## PdSi2 [Fm-3m], lattice parameters set to PdAl2 values
LDA results
DOS near E_F (about ±0.2 eV): 0.329 states/eV per atom
avg. Fermi velocity v_F: 7.928 10⁵ m/s

## Al3NiPtRh [P4mm]
PBEsol results
bulk modulus K: 195 GPa

## N3NbVZr [P6322]
PBEsol results
DOS near E_F (about ±0.4 eV): 0.483 states/eV per atom
DOS spin polarization near E_F: -5.24 %
Hill-averaged shear modulus G_H: 163.9 GPa
E_VRH: 413.7 GPa
elastic stiffness coefficient c11: 442.1 GPa
elastic stiffness coefficient c12: 200.2 GPa

## Sc2Se4Sn [Fd-3m]
r2SCAN results
directionally averaged hole effective mass (harmonic mean): 0.450 m_0